Calculated properties

formula & system & theory & remark & quadrupole coupling C_Q of ¹⁷O [MHz] & field-gradient asymmetry η \\
\hline
amorphous InGaZnO$_4$ with a low mass density of 5.53 g cm⁻³ & O atom (bonded to 1 In, 1 Ga and 2 Zn; 3.24 Å from the defect) at interstitial H (charge -1; as H on metal; nearest metals Ga at 1.6 Å, Zn at 2.0 Å, Ga at 2.6 Å, Zn at 3.1 Å and In at 3.2 Å) & r²SCAN & such values missed their lab check; a learned potential made the glass; usually not the lowest form at this charge & 1.84 & 0.66 \\